{"formula": "BN", "sg": "F-43m", "case": "Mn on B's site, charge +2, spin 1, about Td symmetry, nucleus: B with 4 N at 1.56 to 1.57 Å, 3.63 Å from the atom with the most spin, mean of 6 alike", "xc": "PBEsol on HSE06 geometries", "isotropic ¹¹B hyperfine coupling constant [MHz]": 0.20, "dipolar hyperfine coupling T of ¹¹B (A∥ = a_iso + 2T) [MHz]": 0.58, "e²qQ/h for ¹¹B [MHz]": -0.23, "spin density integrated over the atom's Voronoi cell [electrons]": 0.000}